Relaxed structures from a DFT study of the gas-phase abstraction Al(C2H5)3 + Cl → Al(CH3CH)(C2H5)2 + HCl

They can include metastable forms and fragments. Learned potentials proposed many of the starting structures.

The reactants' complex (1 Al, 6 C, 1 Cl and 15 H atoms, doublet), relaxed in ωB97X-D3(BJ):
23
pbc="F F F"
Al 0.562 -0.015 -0.799
C 1.984 0.002 0.548
H 2.289 -1.031 0.791
H 2.865 0.45 0.047
C 1.657 0.793 1.821
H 2.511 0.853 2.517
H 0.822 0.337 2.383
H 1.354 1.828 1.591
C -0.46 1.577 -1.3
H 0.241 2.213 -1.876
H -0.699 2.163 -0.394
C -1.726 1.328 -2.131
H -2.486 0.77 -1.558
H -2.206 2.265 -2.463
H -1.505 0.734 -3.032
C -1.122 -1.089 0.5
H -1.324 -0.213 1.129
H -1.745 -1.189 -0.398
C -0.536 -2.315 1.109
H -1.339 -2.902 1.599
H -0.079 -2.965 0.348
H 0.212 -2.077 1.879
Cl 0.728 -1.515 -2.314
